Relaxed structures from a DFT study of interstitial H near the interface of HfSiO4 on Si(001)

They can include metastable forms and reference structures, such as a clean host or a free molecule. Learned potentials proposed many of the starting structures, and made any amorphous part.

A periodic cell (H5Hf19O88Si123, charge -1), relaxed in r2SCAN:
235
Lattice="10.8885 0 0 0 10.8885 0 -1.2979 0.0441 32.6726" pbc="T T T"
O 1.209 3.927 0.081
O 3.598 6.809 0.09
O 9.251 1.421 0.159
Si 4.833 5.763 0.429
Si 5.625 10.235 0.439
Si 0.255 5.216 0.457
Si 8.11 2.495 0.643
Si 7.437 8.644 0.624
Si 10.355 0.336 0.698
Si 2.55 7.917 0.728
Si 2.287 2.875 0.756
Si 9.335 4.176 1.739
Si 6.482 1.229 1.765
Si 6.456 6.865 1.792
Si 3.852 4.146 1.906
Si 3.845 9.522 1.855
Si 9.19 9.561 1.888
Si 1.046 1.405 2.052
Si 1.106 6.718 2.065
Si 7.892 5.483 3.091
Si 5.195 2.678 3.152
Si 10.561 8.165 3.225
Si 2.472 10.877 3.234
Si 7.856 0.018 3.282
Si 10.585 2.84 3.295
Si 5.128 8.143 3.28
Si 2.509 5.421 3.387
Si 6.565 4.081 4.499
Si 3.809 1.38 4.579
Si 9.225 1.418 4.603
Si 9.192 6.811 4.569
Si 1.082 9.518 4.571
Si 6.501 9.526 4.623
Si 1.084 4.096 4.69
Si 3.825 6.822 4.698
Si 10.614 0.026 5.919
Si 5.218 5.422 5.944
Si 5.147 0.018 5.962
Si 2.446 2.703 5.986
Si 7.878 2.764 5.956
Si 10.577 5.484 5.963
Si 2.425 8.191 5.988
Si 7.864 8.162 5.968
Si 1.074 1.35 7.338
Si 6.518 1.388 7.303
Si 3.823 4.089 7.302
Si 9.239 4.109 7.336
Si 1.053 6.833 7.323
Si 6.53 6.794 7.349
Si 9.251 9.547 7.283
Si 3.788 9.555 7.344
Si 7.882 0.011 8.641
Si 2.441 5.461 8.64
Si -0.286 2.733 8.685
Si 5.171 2.742 8.672
Si 7.89 5.452 8.722
Si -0.294 8.2 8.671
Si 5.151 8.172 8.691
Si 2.43 10.899 8.719
Si 3.821 1.395 10.035
Si 9.213 1.366 10.027
Si 1.103 4.107 10.02
Si 3.768 6.812 10.043
Si 9.251 6.846 10.049
Si 6.539 9.544 10.032
Si 6.508 4.088 10.069
Si 1.061 9.523 10.063
Si 5.181 0.03 11.383
Si 7.847 2.695 11.42
Si 2.49 2.777 11.387
Si -0.255 5.479 11.37
Si 5.136 5.467 11.407
Si 2.417 8.16 11.433
Si 7.882 8.186 11.421
Si -0.32 10.893 11.379
Si 1.097 1.381 12.636
Si 9.244 4.11 12.665
Si 3.826 9.554 12.72
Si 6.482 1.351 12.845
Si 3.825 4.119 12.829
Si 1.066 6.794 12.823
Si 6.488 6.828 12.764
Si 9.227 9.555 12.797
Si -0.235 2.757 13.943
Si 2.437 0.042 14.003
Si 7.847 5.397 14.04
Si 5.163 8.241 14.143
Si 5.149 2.745 14.241
Si 2.463 5.468 14.21
Si -0.328 8.165 14.155
Si 7.844 10.862 14.205
Si 9.301 1.448 15.299
Si 1.05 4.038 15.437
Si 9.08 6.82 15.427
Si 1.143 9.555 15.384
Si 3.662 1.385 15.505
Si 6.602 4.074 15.579
Si 3.847 6.87 15.553
Si 6.521 9.494 15.679
Si -0.147 0.174 16.591
Si -0.502 5.317 16.597
Si 5.62 5.878 16.713
Si 8.353 2.967 16.814
Si 2.724 8.532 16.82
Si 4.896 10.791 16.812
Si 2 2.432 16.903
Si 7.32 7.547 16.89
O 9.356 4.21 17.246
O 0.891 1.248 17.324
O 3.851 9.635 17.477
H 9.973 10.308 17.61
O 0.297 6.227 17.669
O 5.359 0.812 18.097
O 8.187 2.045 18.109
H 5.248 5.516 18.102
O 2.042 8.238 18.27
O 2.343 2.959 18.384
O 7.634 7.546 18.495
Hf 0.555 7.216 19.328
O 3.137 0.632 19.57
Si 4.762 0.996 19.589
O -0.345 0.481 19.817
O 9.886 8.597 19.811
Hf 3.169 9.427 19.931
Hf 8.805 1.728 19.998
Hf 1.481 2.081 20.038
O 9.805 5.909 20.003
O 4.142 7.733 20.019
O 5.056 2.446 20.216
O -0.141 3.267 20.157
O 4.305 5.047 20.214
O 7.454 0.392 20.29
O 1.927 6.283 20.312
O 1.236 9.222 20.339
O 8.294 3.677 20.41
Hf 8.238 7.31 20.376
O 5.161 10.528 20.462
Si -0.254 9.893 20.562
Si 9.69 4.404 20.712
Si 3.508 6.385 20.695
Si 4.213 3.629 20.993
O 2.679 3.182 21.101
O 7.568 8.995 21.273
Si 6.581 10.36 21.431
O 7.023 6.244 21.661
O 1.438 0.871 21.795
O 3.173 9.715 22.049
O 9.194 1.698 22.102
O -0.645 10.034 22.09
O 9.916 4.749 22.282
O 3.635 6.593 22.274
O 9.271 7.372 22.364
O 4.872 3.903 22.479
O 6.817 0.559 22.649
O 5.707 9.221 22.608
Si 2.652 0.26 22.704
O 3.834 1.31 22.926
Si 7.925 1.649 23.138
Si 9.637 6.033 23.228
Hf 7.324 8.005 23.198
Hf 6.513 5.057 23.326
Hf 4.109 8.179 23.346
Hf -0.186 0.565 23.447
O 7.175 3.062 23.413
H 0.414 2.294 23.852
O 5.716 6.955 23.918
O 2.071 7.965 24.033
O 8.223 5.881 24.053
O 1.862 10.819 24.084
Hf 4.628 2.636 24.159
O 0.017 6.182 24.193
O 8.783 0.964 24.373
O 7.825 9.089 24.698
Si 1.326 6.796 24.893
O 5.671 1.253 25.052
O -0.24 10.087 25.055
O 5.627 4.405 25.184
O 2.425 5.639 25.218
O 3.961 9.192 25.198
O 3.112 3.103 25.341
Hf 1.697 9.437 25.713
Hf 8.822 10.316 25.807
Si 2.546 4.353 26.195
O 0.946 7.667 26.208
Si 5.887 1.076 26.617
Si 4.514 9.248 26.717
O 1.091 4.23 26.936
O 7.42 0.651 26.971
O 9.814 1.157 26.984
O 5.658 8.159 27.095
O 5.031 10.714 27.13
Hf 5.708 4.412 27.195
O 5.623 2.485 27.329
O 1.234 10.611 27.269
O 8.957 9.17 27.432
O 3.588 4.606 27.458
O 3.165 9.053 27.574
O 7.624 4.708 27.743
Si 0.205 0.752 27.828
O 1.117 1.995 28.422
Si 5.8 7.635 28.647
Hf 8.405 1.075 28.703
O 5.193 6.126 28.661
Hf 0.6 4.076 28.771
O 9.566 3.199 28.9
Si 8.464 8.88 28.929
Si 8.643 4.59 28.99
O 7.382 7.662 29.034
O 3.528 0.829 29.092
O -0.924 5.603 29.062
O -0.59 0.276 29.202
O 7.841 10.25 29.517
Si 2.297 1.68 29.598
O 5.241 3.785 29.58
O 1.617 5.702 29.641
O 4.91 8.542 29.628
Hf 3.344 9.748 29.648
Hf 3.682 5.026 29.686
O 7.18 2.061 29.819
O -1.087 8.491 29.836
O 2.4 3.295 29.905
O 1.609 8.751 29.944
O 7.722 4.547 30.338
Si 6.55 3.392 30.444
Hf 0.176 6.998 30.389
O 1.562 0.664 30.641
Hf 0.196 10.084 30.748
O 3.975 5.38 31.589
O 3.842 10.245 31.57
O -0.95 6.084 31.728
H 6.572 8.282 31.932
O 6.123 3.195 31.986
O 0.397 8.407 32.073
O -1.04 10.772 32.064
H 1.697 2.213 32.343

A periodic cell (H5Hf19O88Si123, charge -1), relaxed in r2SCAN:
235
Lattice="10.8885 0 0 0 10.8885 0 -1.2979 0.0441 32.6726" pbc="T T T"
O 1.178 3.962 0.077
O 3.595 6.832 0.108
O 9.232 1.432 0.16
Si 4.827 5.771 0.39
Si 5.614 10.246 0.433
Si 0.203 5.225 0.498
Si 8.077 2.491 0.644
Si 7.425 8.654 0.618
Si 10.342 0.348 0.686
Si 2.258 2.902 0.745
Si 2.533 7.93 0.723
Si 6.465 1.228 1.777
Si 9.299 4.171 1.753
Si 6.441 6.87 1.776
Si 3.827 9.537 1.846
Si 3.842 4.161 1.883
Si 9.18 9.573 1.881
Si 1.028 1.423 2.042
Si 1.096 6.731 2.074
Si 5.177 2.693 3.142
Si 7.872 5.499 3.09
Si 2.458 0.009 3.223
Si 10.55 8.181 3.224
Si 7.847 0.022 3.283
Si 10.566 2.845 3.297
Si 5.117 8.153 3.264
Si 2.507 5.431 3.38
Si 6.548 4.094 4.494
Si 3.797 1.395 4.572
Si 9.213 1.426 4.604
Si 9.182 6.825 4.564
Si 1.073 9.537 4.564
Si 6.488 9.531 4.616
Si 1.075 4.109 4.679
Si 3.818 6.835 4.69
Si 10.607 0.04 5.917
Si 7.867 2.778 5.949
Si 5.21 5.438 5.939
Si 5.138 0.032 5.951
Si 2.436 2.718 5.979
Si 10.571 5.498 5.954
Si 2.418 8.207 5.977
Si 7.855 8.174 5.963
Si 1.067 1.365 7.333
Si 6.509 1.401 7.294
Si 3.814 4.104 7.294
Si 9.233 4.124 7.326
Si 1.047 6.848 7.313
Si 6.524 6.807 7.344
Si 3.782 9.57 7.335
Si 9.243 9.56 7.276
Si 7.877 0.027 8.632
Si 2.437 5.479 8.631
Si 2.427 0.027 8.71
Si -0.291 2.751 8.676
Si 5.165 2.758 8.662
Si 7.888 5.467 8.714
Si -0.298 8.214 8.661
Si 5.147 8.189 8.682
Si 3.818 1.412 10.026
Si 9.209 1.383 10.015
Si 1.1 4.125 10.011
Si 3.766 6.829 10.033
Si 9.249 6.862 10.04
Si 6.536 9.56 10.024
Si 6.505 4.103 10.057
Si 1.058 9.538 10.05
Si -0.321 0.022 11.365
Si 5.18 0.049 11.374
Si 7.846 2.713 11.408
Si 2.49 2.797 11.377
Si -0.255 5.499 11.361
Si 5.137 5.485 11.395
Si 2.417 8.179 11.421
Si 7.882 8.204 11.412
Si 1.098 1.397 12.621
Si 9.245 4.127 12.652
Si 3.825 9.572 12.709
Si 6.483 1.371 12.833
Si 3.829 4.139 12.818
Si 1.068 6.815 12.812
Si 6.489 6.844 12.756
Si 9.229 9.575 12.785
Si -0.232 2.773 13.924
Si 2.438 0.062 13.992
Si 7.853 5.414 14.031
Si -0.322 8.189 14.143
Si 5.163 8.26 14.13
Si 5.155 2.767 14.23
Si 2.469 5.492 14.198
Si 7.847 10.883 14.192
Si 9.308 1.468 15.285
Si 1.056 4.054 15.412
Si 9.09 6.841 15.41
Si 1.147 9.578 15.378
Si 3.667 1.405 15.49
Si 3.851 6.894 15.547
Si 6.607 4.093 15.572
Si 6.524 9.515 15.662
Si -0.138 0.202 16.583
Si -0.49 5.335 16.572
Si 5.63 5.902 16.7
Si 8.369 2.991 16.799
Si 2.733 8.562 16.812
Si 4.902 10.813 16.797
Si 2.008 2.456 16.882
Si 7.33 7.571 16.865
O 9.367 4.237 17.234
O 0.899 1.278 17.321
O 3.855 9.668 17.48
O 0.334 6.226 17.646
H 9.98 10.35 17.612
O 5.37 0.836 18.081
O 8.235 2.075 18.108
H 5.267 5.546 18.092
O 2.048 8.275 18.265
O 2.361 2.987 18.365
O 7.653 7.575 18.468
Hf 0.592 7.208 19.298
O 3.164 0.67 19.599
Si 4.798 1.027 19.579
O -0.289 0.489 19.846
O 9.935 8.614 19.754
Hf 3.209 9.456 19.933
Hf 8.859 1.756 19.978
Hf 1.546 2.134 20.026
O 9.831 5.916 19.976
O 4.174 7.765 19.979
O -0.094 3.294 20.146
O 5.109 2.481 20.178
O 4.35 5.079 20.177
O 7.509 0.433 20.284
O 1.973 6.29 20.281
Hf 8.262 7.328 20.344
O 1.285 9.238 20.364
O 5.21 10.565 20.449
O 8.343 3.677 20.452
Si -0.211 9.879 20.519
Si 9.737 4.429 20.71
Si 3.553 6.413 20.665
Si 4.29 3.669 20.973
O 2.75 3.214 21.089
O 7.633 9.035 21.241
Si 6.632 10.382 21.42
O 7.067 6.3 21.612
O 1.434 0.981 21.909
O 9.343 1.696 22.118
O 3.189 9.77 22.059
O -0.605 9.951 22.079
O 3.684 6.638 22.236
O 9.996 4.779 22.276
O 9.336 7.407 22.299
O 4.994 3.941 22.425
O 6.934 0.57 22.638
O 5.757 9.259 22.569
Si 2.714 0.319 22.741
O 3.917 1.339 22.9
Si 8.039 1.653 23.14
Si 9.706 6.093 23.195
Hf 7.382 8.042 23.163
Hf 6.578 5.097 23.33
Hf 4.163 8.202 23.343
Hf -0.142 0.409 23.36
O 7.267 3.052 23.401
O 5.77 6.998 23.88
O 8.285 5.956 24.003
Hf 4.893 2.609 24.108
O 2.189 7.893 24.105
O 1.883 10.884 24.108
O 0.054 6.258 24.175
O 8.932 0.978 24.357
O 7.869 9.159 24.638
Si 1.395 6.717 24.946
O 5.838 1.162 25.025
O -0.207 10.002 24.961
O 5.837 4.478 25.136
O 2.353 5.45 25.211
O 4.014 9.266 25.163
O 3.58 3.163 25.352
H 1.404 3.004 25.723
Hf 1.762 9.391 25.752
Hf 8.887 10.295 25.829
Si 2.366 4.083 26.17
O 1.009 7.635 26.233
Si 5.957 1.046 26.604
Si 4.537 9.286 26.698
O -1.069 1.172 26.937
O 7.471 0.58 26.971
Hf 5.59 4.383 27.14
O 5.646 8.166 27.064
O 5.047 10.738 27.149
O 1.028 4.593 27.219
O 1.188 10.624 27.222
O 5.744 2.461 27.305
O 8.958 9.099 27.4
O 3.485 4.428 27.489
O 3.152 9.098 27.507
Si 0.202 0.796 27.805
O 7.493 4.758 27.775
O 1.097 2.046 28.4
O 5.093 6.122 28.586
Si 5.752 7.612 28.613
Hf 8.385 1.127 28.706
O 9.435 3.201 28.88
Hf 0.503 4.112 28.909
Si 8.43 8.874 28.904
Si 8.523 4.601 29.003
O 7.332 7.665 29.021
O 3.485 0.85 29.068
O -0.607 0.317 29.174
O -1.048 5.612 29.161
O 7.834 10.263 29.465
Si 2.263 1.706 29.593
O 5.166 3.762 29.586
Hf 3.603 4.998 29.643
O 4.86 8.535 29.581
Hf 3.325 9.777 29.65
O 7.109 2.024 29.849
O 1.535 5.717 29.827
O -1.127 8.513 29.829
O 1.592 8.808 29.924
O 2.351 3.294 29.974
O 7.627 4.524 30.368
Hf 0.07 6.985 30.445
Si 6.466 3.362 30.453
O 1.53 0.682 30.629
Hf 0.168 10.098 30.714
O 3.962 5.399 31.557
O 3.841 10.271 31.56
O -1.079 6.132 31.798
H 6.558 8.301 31.923
O 6.049 3.167 32.003
O 0.378 8.417 32.067
O -1.058 10.784 32.053
H 1.649 2.23 32.329

A periodic cell (H5Hf19O88Si123, charge +1), relaxed in r2SCAN:
235
Lattice="10.8885 0 0 0 10.8885 0 -1.2979 0.0441 32.6726" pbc="T T T"
O 1.225 3.916 0.046
O 3.608 6.778 0.039
O 9.253 1.41 0.091
Si 0.258 5.192 0.445
Si 4.844 5.742 0.424
Si 5.645 10.219 0.422
Si 8.101 2.475 0.583
Si 7.45 8.627 0.607
Si 10.354 0.332 0.665
Si 2.297 2.865 0.741
Si 2.574 7.887 0.713
Si 6.492 1.218 1.742
Si 9.325 4.154 1.701
Si 6.467 6.852 1.778
Si 3.856 9.508 1.829
Si 3.86 4.13 1.898
Si 9.203 9.554 1.867
Si 1.048 1.392 2.026
Si 1.114 6.702 2.044
Si 5.209 2.664 3.141
Si 7.903 5.467 3.075
Si 10.575 8.158 3.209
Si 2.478 10.865 3.213
Si 7.868 0.01 3.264
Si 10.585 2.826 3.269
Si 5.138 8.133 3.265
Si 2.52 5.412 3.376
Si 6.578 4.068 4.492
Si 3.819 1.365 4.565
Si 9.236 1.408 4.593
Si 9.207 6.8 4.554
Si 1.096 9.507 4.563
Si 6.513 9.517 4.608
Si 1.088 4.083 4.67
Si 3.836 6.813 4.689
Si 10.628 0.018 5.912
Si 5.232 5.414 5.937
Si 5.16 0.008 5.954
Si 2.456 2.694 5.971
Si 7.894 2.754 5.952
Si 10.593 5.474 5.955
Si 2.44 8.182 5.986
Si 7.878 8.153 5.955
Si 1.089 1.343 7.335
Si 6.532 1.378 7.299
Si 3.835 4.079 7.295
Si 9.256 4.101 7.334
Si 1.07 6.82 7.323
Si 6.546 6.787 7.344
Si 3.806 9.546 7.344
Si 9.264 9.539 7.277
Si 2.461 5.449 8.646
Si 7.898 10.892 8.643
Si -0.268 2.728 8.689
Si 5.186 2.735 8.668
Si 7.91 5.448 8.72
Si -0.277 8.193 8.668
Si 5.172 8.165 8.694
Si 2.448 10.894 8.718
Si 3.841 1.388 10.037
Si 9.23 1.359 10.031
Si 1.124 4.097 10.035
Si 3.791 6.802 10.05
Si 6.559 9.537 10.043
Si 6.526 4.082 10.066
Si 9.272 6.841 10.052
Si 1.077 9.518 10.062
Si 5.199 0.027 11.394
Si 7.866 2.695 11.423
Si 2.512 2.76 11.402
Si -0.232 5.483 11.381
Si 5.165 5.459 11.418
Si 2.435 8.156 11.433
Si 7.912 8.183 11.434
Si -0.302 10.887 11.388
Si 1.118 1.36 12.657
Si 9.265 4.11 12.67
Si 3.837 9.548 12.728
Si 3.85 4.109 12.839
Si 1.089 6.804 12.84
Si 6.524 6.821 12.778
Si 9.257 9.551 12.823
Si 6.505 1.35 12.853
Si -0.208 2.761 13.943
Si 2.441 10.895 14.042
Si 7.892 5.402 14.067
Si 5.184 8.238 14.139
Si 2.492 5.472 14.213
Si -0.29 8.176 14.201
Si 7.871 10.87 14.221
Si 5.171 2.733 14.258
Si 9.345 1.453 15.311
Si 1.069 4.054 15.437
Si 3.663 1.368 15.516
Si 9.131 6.823 15.474
Si 1.174 9.538 15.498
Si 6.629 4.073 15.584
Si 3.888 6.862 15.559
Si 6.528 9.495 15.676
Si -0.114 0.209 16.653
Si -0.451 5.321 16.658
Si 5.659 5.875 16.724
Si 8.389 2.989 16.796
Si 4.893 10.77 16.817
Si 2.02 2.462 16.898
Si 7.338 7.563 16.877
Si 2.78 8.462 16.907
O 9.396 4.212 17.289
O 0.904 1.301 17.433
O 3.873 9.62 17.6
H 9.974 10.371 17.669
O 0.37 6.159 17.799
O 5.356 0.838 18.074
O 8.21 2.067 18.103
H 5.288 5.546 18.125
O 2.371 3.033 18.377
O 2.256 8.054 18.427
O 7.619 7.598 18.503
Hf 0.628 7.152 19.438
O 3.127 0.68 19.611
Si 4.763 1.031 19.552
O 9.955 8.564 19.786
O -0.344 0.502 19.864
Hf 3.21 9.466 19.915
Hf 8.802 1.782 19.958
Hf 1.484 2.131 19.954
O 9.796 5.92 20.069
O 5.078 2.482 20.153
O -0.151 3.299 20.188
O 7.441 0.469 20.265
O 4.26 5.096 20.264
O 1.284 9.309 20.302
Hf 8.221 7.347 20.352
O 5.17 10.556 20.421
O 8.27 3.686 20.455
Si -0.232 9.886 20.499
O 4.045 7.834 20.65
O 1.901 6.322 20.688
Si 9.666 4.415 20.759
Si 4.232 3.621 20.966
Si 3.496 6.325 20.998
O 2.695 3.18 21.071
O 7.646 9.079 21.235
Si 6.603 10.395 21.38
O 6.857 6.436 21.608
O 1.376 1.064 21.939
O 9.286 1.71 22.136
O -0.601 9.929 22.068
O 3.141 9.933 22.112
O 9.843 4.732 22.348
O 4.986 3.848 22.409
O 9.222 7.382 22.353
O 5.729 9.296 22.521
O 6.923 0.527 22.639
O 3.944 6.298 22.574
Si 2.68 0.472 22.778
O 3.877 1.494 22.996
Si 7.999 1.617 23.165
Hf 6.084 5.456 23.244
Si 9.487 6.038 23.246
Hf 7.365 8.152 23.19
Hf 4.078 8.3 23.207
Hf -0.18 0.429 23.312
O 7.107 2.903 23.58
O 2.046 7.938 23.885
O 8.005 5.954 23.959
O 5.705 7.259 24.032
Hf 5.117 2.587 24.135
O 1.865 0.195 24.182
O -0.129 6.228 24.219
O 8.93 0.98 24.372
O 7.837 9.224 24.688
Si 1.266 6.807 24.788
O -0.201 10.004 24.915
O 5.693 0.926 24.992
O 5.496 4.47 25.113
O 2.317 5.582 25.091
O 3.946 9.22 25.101
H 2.442 2.322 25.169
O 3.05 3.063 25.301
Hf 1.765 9.425 25.693
Hf 8.928 10.324 25.83
O 0.995 7.666 26.13
Si 2.486 4.408 26.175
Si 5.915 0.952 26.57
Si 4.519 9.19 26.642
O 1.054 4.184 26.898
O 7.464 0.658 26.959
O -1.03 1.154 26.96
O 5.545 2.453 27.03
O 5.618 8.052 26.991
Hf 5.693 4.394 27.178
O 1.246 10.646 27.159
O 5.097 10.604 27.172
O 3.571 4.632 27.362
O 3.134 9.039 27.448
O 9.026 9.147 27.41
O 7.62 4.622 27.689
Si 0.237 0.742 27.825
O 1.141 1.986 28.409
O 5.212 6.078 28.62
Si 5.81 7.592 28.564
Hf 8.436 1.047 28.705
Hf 0.593 4.057 28.773
O 9.569 3.147 28.897
O 7.395 7.639 28.93
Si 8.496 8.845 28.901
O 3.539 0.829 29.044
Si 8.636 4.539 28.956
O -0.933 5.551 29.025
O -0.547 0.229 29.173
O 5.221 3.736 29.444
O 4.913 8.508 29.523
O 7.864 10.214 29.48
Si 2.323 1.674 29.595
O 1.621 5.684 29.597
Hf 3.386 9.751 29.643
O 7.123 2.028 29.7
Hf 3.676 5.025 29.694
O -1.071 8.455 29.819
O 2.417 3.294 29.882
O 1.653 8.767 29.904
O 7.685 4.503 30.278
Si 6.51 3.349 30.369
Hf 0.183 6.981 30.404
O 1.592 0.663 30.633
Hf 0.234 10.07 30.756
O 3.883 10.223 31.528
O 3.995 5.35 31.565
O -0.949 6.054 31.697
O 6.088 3.134 31.903
H 6.576 8.267 31.909
O 0.424 8.378 32.038
O -1.036 10.762 32.025
H 1.717 2.213 32.328

A periodic cell (H5Hf19O88Si123, charge +1), relaxed in HSE06:
235
Lattice="10.8885 0 0 0 10.8885 0 -1.2979 0.0441 32.6726" pbc="T T T"
O 9.256 1.408 0.131
O 1.213 3.918 0.092
O 3.608 6.781 0.078
Si 0.252 5.195 0.478
Si 4.839 5.744 0.453
Si 5.641 10.223 0.465
Si 8.107 2.474 0.609
Si 7.441 8.634 0.65
Si 10.352 0.329 0.699
Si 2.57 7.888 0.739
Si 2.288 2.87 0.775
Si 9.323 4.156 1.729
Si 6.493 1.222 1.768
Si 6.461 6.852 1.807
Si 3.855 4.133 1.924
Si 3.852 9.506 1.861
Si 9.196 9.558 1.902
Si 1.045 1.392 2.056
Si 1.109 6.706 2.071
Si 7.899 5.469 3.096
Si 5.206 2.667 3.16
Si 10.57 8.16 3.233
Si 2.476 10.865 3.237
Si 7.863 0.015 3.29
Si 10.581 2.829 3.293
Si 5.134 8.131 3.289
Si 2.516 5.415 3.398
Si 6.575 4.07 4.507
Si 3.817 1.367 4.581
Si 9.232 1.412 4.612
Si 9.203 6.8 4.571
Si 1.093 9.508 4.581
Si 6.508 9.518 4.626
Si 1.086 4.085 4.687
Si 3.831 6.814 4.709
Si 10.625 0.02 5.922
Si 5.23 5.414 5.947
Si 5.156 0.009 5.965
Si 2.453 2.695 5.982
Si 7.89 2.757 5.965
Si 10.588 5.476 5.966
Si 2.436 8.184 5.998
Si 7.875 8.155 5.967
Si 1.086 1.344 7.341
Si 6.528 1.379 7.306
Si 3.832 4.08 7.3
Si 9.252 4.104 7.341
Si 1.065 6.822 7.329
Si 9.261 9.54 7.282
Si 6.543 6.787 7.35
Si 3.801 9.548 7.351
Si 2.458 5.452 8.644
Si 7.895 10.893 8.642
Si -0.271 2.729 8.688
Si 5.183 2.737 8.669
Si 7.905 5.449 8.723
Si -0.281 8.194 8.669
Si 5.168 8.166 8.694
Si 2.444 10.896 8.72
Si 3.837 1.391 10.033
Si 9.227 1.361 10.026
Si 1.121 4.099 10.026
Si 3.788 6.804 10.045
Si 9.268 6.843 10.048
Si 6.557 9.538 10.035
Si 6.522 4.082 10.064
Si 1.073 9.519 10.059
Si 5.198 0.029 11.38
Si 7.862 2.694 11.415
Si 2.509 2.767 11.39
Si -0.235 5.482 11.368
Si 5.161 5.461 11.409
Si 2.433 8.157 11.424
Si 7.906 8.184 11.423
Si -0.307 10.888 11.378
Si 1.113 1.368 12.637
Si 9.262 4.111 12.654
Si 3.839 9.551 12.709
Si 6.5 1.35 12.84
Si 3.847 4.112 12.826
Si 1.086 6.801 12.822
Si 6.519 6.822 12.765
Si 9.248 9.553 12.805
Si -0.216 2.76 13.925
Si 2.447 0.021 14.007
Si 7.889 5.402 14.047
Si 5.182 8.24 14.12
Si 5.17 2.738 14.239
Si 2.488 5.472 14.196
Si -0.297 8.172 14.168
Si 7.862 10.866 14.204
Si 9.333 1.451 15.288
Si 1.066 4.05 15.413
Si 9.129 6.822 15.447
Si 1.17 9.548 15.431
Si 3.666 1.375 15.493
Si 3.884 6.867 15.533
Si 6.628 4.074 15.563
Si 6.524 9.491 15.659
Si -0.116 0.2 16.604
Si -0.457 5.314 16.626
Si 5.658 5.88 16.693
Si 8.383 2.983 16.779
Si 2.762 8.487 16.847
Si 4.89 10.774 16.797
Si 2.013 2.451 16.869
Si 7.342 7.559 16.855
O 9.387 4.209 17.248
O 0.909 1.28 17.374
O 3.854 9.631 17.558
H 9.995 10.355 17.632
O 0.355 6.141 17.774
O 5.353 0.826 18.065
O 8.22 2.078 18.098
H 5.282 5.542 18.088
O 2.18 8.113 18.346
O 2.348 3.011 18.354
O 7.641 7.584 18.477
Hf 0.636 7.15 19.395
Si 4.774 1.026 19.548
O 3.141 0.68 19.601
O 9.966 8.558 19.778
O -0.339 0.487 19.854
Hf 3.214 9.456 19.856
Hf 8.809 1.778 19.952
Hf 1.502 2.127 19.953
O 9.809 5.913 20.062
O 5.083 2.474 20.156
O -0.142 3.284 20.188
O 4.294 5.081 20.223
O 7.436 0.483 20.275
Hf 8.235 7.344 20.328
O 1.299 9.294 20.301
O 4.127 7.809 20.37
O 5.175 10.554 20.416
O 8.292 3.682 20.459
Si -0.213 9.874 20.491
O 1.96 6.352 20.6
Si 9.686 4.411 20.754
Si 4.239 3.628 20.95
Si 3.56 6.369 20.881
O 2.706 3.185 21.057
O 7.645 9.069 21.215
Si 6.607 10.382 21.367
O 6.882 6.435 21.61
O 1.394 1.039 21.929
O 9.29 1.683 22.133
O -0.583 9.917 22.058
O 3.161 9.889 22.105
O 9.874 4.733 22.339
O 9.228 7.376 22.343
O 4.968 3.876 22.403
O 3.978 6.41 22.461
O 5.728 9.266 22.504
O 6.947 0.466 22.657
Si 2.692 0.434 22.761
O 3.882 1.462 22.986
Si 8.006 1.582 23.157
Hf 6.113 5.456 23.228
Si 9.505 6.035 23.233
Hf 7.379 8.148 23.173
Hf -0.169 0.411 23.307
Hf 4.094 8.319 23.268
O 7.096 2.864 23.531
O 8.025 5.934 23.942
O 2.065 7.936 23.93
O 5.726 7.24 24.037
Hf 5.116 2.584 24.103
O 1.873 0.155 24.16
O -0.117 6.233 24.211
O 8.942 0.97 24.371
O 7.871 9.196 24.683
Si 1.266 6.803 24.81
O -0.198 10.011 24.927
O 5.682 0.965 25.029
O 5.519 4.436 25.108
O 2.316 5.579 25.108
O 3.951 9.227 25.146
H 2.445 2.324 25.198
O 3.05 3.067 25.305
Hf 1.755 9.422 25.71
Hf 8.923 10.317 25.837
O 0.982 7.662 26.145
Si 2.494 4.405 26.188
Si 5.913 0.968 26.603
Si 4.506 9.21 26.691
O 1.072 4.175 26.917
O 7.46 0.64 26.971
O -1.041 1.148 26.984
O 5.604 8.073 27.029
O 5.575 2.457 27.101
Hf 5.702 4.394 27.187
O 5.082 10.628 27.198
O 1.24 10.671 27.151
O 3.585 4.63 27.365
O 9.021 9.148 27.427
O 3.118 9.056 27.481
O 7.624 4.636 27.707
Si 0.23 0.743 27.842
O 1.128 1.984 28.437
O 5.203 6.083 28.636
Si 5.799 7.597 28.594
Hf 8.434 1.045 28.718
Hf 0.592 4.058 28.788
O 9.568 3.151 28.902
Si 8.493 8.847 28.916
Si 8.636 4.538 28.97
O -0.931 5.545 29.049
O 7.383 7.651 28.952
O 3.52 0.824 29.087
O -0.549 0.225 29.187
O 5.23 3.75 29.481
O 7.871 10.216 29.497
Si 2.304 1.672 29.625
O 1.615 5.68 29.621
O 4.899 8.505 29.553
O 7.133 2.032 29.721
Hf 3.678 5.02 29.723
Hf 3.38 9.755 29.695
O -1.076 8.45 29.836
O 2.408 3.292 29.895
O 1.643 8.779 29.936
O 7.693 4.501 30.293
Si 6.521 3.349 30.392
Hf 0.173 6.975 30.431
O 1.571 0.667 30.664
Hf 0.217 10.068 30.782
O 3.98 5.351 31.593
O 3.878 10.228 31.573
O -0.948 6.051 31.729
O 6.106 3.134 31.926
H 6.568 8.279 31.952
O 0.425 8.374 32.06
O -1.041 10.752 32.063
H 1.699 2.222 32.353
